Q: What does B2GP-PLYP-D3(BJ)//ωB97X-D3(BJ) give for the gas-phase dissociative ionization e⁻ + Mo(CO)2(PMe3) → Mo(CO)(PMe3)⁺ + CO + 2 e⁻ (remark: not checked against measurements)?
A: The thermochemical onset at 0 K is 8.60 eV.

Q: What does CCSD(T)//ωB97X-D3(BJ) give for ion-pair production in the gas phase (e + GaHCl → GaCl⁺ + H⁻ + e) (remark: not checked against measurements)?
A: The thermochemical onset at 0 K is 10.15 eV.